With optB88-vdW//rev-vdW-DF2, we obtain for the reaction Al(C2H5)3I* → Al(C2H5)3* + I* on Al/Sc-terminated Al3Sc(111) (remark: this method puts whole depositions too far uphill) a reaction energy with each species adsorbed separately of -0.36 eV.
With r²SCAN, we obtain for Pbcn-phase HfO2 with Y and Ta substituting 6.25% and 6.25% of the cations, respectively (fully relaxed, single Hf28Y2Ta2O64 SQS) (remark: not checked against measurements) a shortest cell edge in the pseudocubic setting of 4.919 Å, an intermediate axis length of the pseudocubic unit cell of 5.230 Å and a longest pseudocubic axis of 5.748 Å.
With HSE06, we obtain for C_Al in 2H-aluminum nitride (most favourable atomic arrangement for each defect charge) (remark: not checked against measurements) a lowest eigenvalue of the elastic dipole tensor in charge state -1, with the Fermi level at the VBM (positive for lattice expansion) of -16.0 eV, a middle eigenvalue of the elastic dipole tensor, charge state -1, E_F at the valence band maximum (positive for lattice expansion) of -10.3 eV and a largest principal value of the elastic dipole tensor in charge state -1 with the Fermi level at the VBM (positive for lattice expansion) of 6.7 eV.
Calculations on polar orthorhombic (Pca21) HfO2 with La on 6.25% of the cation sites and Nb on 6.25% of the cation sites ((001) film at -2% biaxial strain, one quasi-random Hf28La2Nb2O64 cell, single domain, axis 1 the long one and 3 along the polarization as counted from fluorite) with r²SCAN (remark: not checked against measurements) yield an e33 piezoelectric coefficient of -0.79 C m⁻², an e31 piezoelectric coefficient of -1.24 C m⁻², an e32 piezoelectric coefficient of -1.38 C m⁻², an e15 piezoelectric coefficient of -0.08 C m⁻² and an e24 piezoelectric coefficient of 0.87 C m⁻².
With LAK with a full core hole on r2SCAN geometries, we obtain for an O atom (neighbours In at 2.09 Å (which has 6 O), In at 2.09 Å (6 O), In at 2.16 Å (6 O)) in underdense amorphous InGaZnO4 of density 5.53 g/cm³ (undefected host, quenched structure no. 3, broadening width 1 eV, energies corrected to reproduce the experimental peak in ZnO) (remark: not checked against measurements; a learned potential made the glass) an oxygen K-edge photoabsorption cross section at peak 1 of 2 of 1.29 Mb and an absolute height of the 2nd of 2 peaks in the oxygen K-edge absorption spectrum of 0.78 Mb.
With PBE0-D3(BJ), we obtain for gaseous [Sn(OiPr)2]2 a dipole moment of the molecule, μ of 0.00 D, a HOMO energy, E_HOMO of -6.50 eV, a calculated E_gap (HOMO-LUMO) of 5.41 eV, a zero-point vibrational correction of 1030.1 kJ/mol, a S⦵(298 K) of 719 J/(mol K) and a calculated harmonic wavenumber of the strongest IR absorption band of 1164 cm-1.
With ωB97M-V without VV10//ωB97X-D3(BJ), we obtain for gaseous Mg(tBu)Cl (name: (tert-butyl)chloromagnesium) a permanent dipole moment (PDM) of 2.17 D.
With CCSD(T)//ωB97X-D3(BJ), we obtain for the electron-induced heterolysis InF(NH2) → InF⁺ + NH2⁻ in the gas phase (remark: not checked against measurements) a 0 K thermochemical threshold energy of 10.13 eV.